{"compound": "2H-SnS2", "space_group": "P-3m1", "system": "sheet, 3 layers", "method": "r2SCAN+D3(BJ)", "m_e* [m0]": 0.38}
{"compound": "PbCdHgZn3Se6", "space_group": "Cm", "method": "rev-vdW-DF2", "m_e* [m0]": 0.29}
{"compound": "Sc2InGaAl2N6", "space_group": "C2, no. 5", "method": "DFT (PBEsol)", "m_e* [m0]": 0.52}
{"compound": "GaAl2B5N8", "space_group": "Pm, no. 6", "method": "DFT (PBEsol)", "m_e* [m0]": 0.52}
{"compound": "Al2TaNbO8", "space_group": "Cm, no. 8", "method": "DFT (PBE)", "m_e* [m0]": 1.54}
{"compound": "In2SiGeO7", "space_group": "Cm", "method": "DFT (PBE)", "m_e* [m0]": 0.29}
{"compound": "ordered MoTe0.5S1.5", "space_group": "Cm, no. 8", "method": "DFT-LDA", "remark": "doubtful", "m_e* [m0]": 0.56}
{"compound": "Rb2KF3", "space_group": "C2/c", "method": "DFT (r2SCAN)", "m_e* [m0]": 0.50}
{"compound": "PbZnO2", "space_group": "P4mm, no. 99", "method": "DFT (PBE)", "remark": "doubtful", "m_e* [m0]": 0.72}
{"compound": "KLiTa2O6", "space_group": "R3, no. 146", "method": "DFT (PBE)", "m_e* [m0]": 0.65}
{"compound": "ScAlIn2O6", "space_group": "R3", "method": "DFT (PBE)", "m_e* [m0]": 0.31}
{"compound": "Y2ScGaAlN5", "space_group": "Cm, no. 8", "method": "DFT (PBE)", "m_e* [m0]": 0.37}
{"compound": "BeCd4Se2Te3", "space_group": "Cm, no. 8", "method": "DFT-LDA", "m_e* [m0]": 0.07}
{"compound": "ZnCdIn4O8", "space_group": "F-43m, no. 216", "method": "DFT (PBEsol)", "m_e* [m0]": 0.16}
{"compound": "ordered InTe0.5Se0.5", "space_group": "C2/m, no. 12", "method": "r2SCAN+D3(BJ)", "m_e* [m0]": 0.19}
{"compound": "PbGe3Te4", "space_group": "Cm", "method": "DFT (r2SCAN)", "remark": "doubtful", "m_e* [m0]": 0.24}
{"compound": "MgZnHf2O6", "space_group": "R3", "method": "DFT (PBE)", "m_e* [m0]": 0.44}
{"compound": "ScCl3", "space_group": "R-3, no. 148", "system": "ultrathin sheet, 1-layer", "method": "DFT-LDA", "m_e* [m0]": 2.07}
{"compound": "SnO", "space_group": "Pmn21, no. 31", "system": "ultrathin sheet, 1-layer", "method": "r2SCAN+rVV10", "remark": "doubtful", "m_e* [m0]": 0.68}
{"compound": "ZrSn2Se5S", "system": "sheet", "method": "DFT (PBE)", "m_e* [m0]": 0.52}
{"compound": "Ga5BiAl2O12", "space_group": "R3", "method": "DFT (r2SCAN)", "m_e* [m0]": 0.48}
{"compound": "InGa4AlN6", "space_group": "P3, no. 143", "method": "mBJ", "m_e* [m0]": 0.25}
{"compound": "Zn4Cd4S4Se3Te", "space_group": "Pm, no. 6", "method": "r2SCAN+D4", "m_e* [m0]": 0.14}
{"compound": "AlInGa2O6", "space_group": "Cm, no. 8", "method": "r2SCAN+D3(BJ)", "m_e* [m0]": 0.27}
{"compound": "BiSbSeTe2", "space_group": "R3m, no. 160", "system": "ultrathin sheet, 2 layers thick", "method": "PBE+D3(BJ)", "m_e* [m0]": 0.09}
{"compound": "BiSbTe3", "space_group": "P21/m, no. 11", "system": "ultrathin sheet, 1-layer", "method": "PBEsol+D3", "m_e* [m0]": 0.10}
{"compound": "In3Ga2AlN6", "space_group": "Cm, no. 8", "method": "DFT (r2SCAN)", "m_e* [m0]": 0.14}
{"compound": "ScBiSb2Te6", "space_group": "Pm, no. 6", "system": "ultrathin sheet, 2 layers thick", "method": "DFT-LDA", "remark": "doubtful", "m_e* [m0]": 0.27}
{"compound": "Cd10Hg2SeSTe10", "space_group": "P1", "method": "optB88-vdW", "remark": "doubtful: the gap is so narrow that the bands may be inverted", "m_e* [m0]": 0.03}
{"compound": "Mg2CdZnS2O2", "space_group": "Pm, no. 6", "method": "DFT (r2SCAN)", "m_e* [m0]": 0.24}
{"compound": "MgGeCSe", "space_group": "Pmm2", "method": "BLYP", "remark": "doubtful", "m_e* [m0]": 0.38}
{"compound": "BN", "space_group": "P-6m2", "system": "sheet, 2 layers", "method": "rev-vdW-DF2", "remark": "doubtful", "m_e* [m0]": 0.51}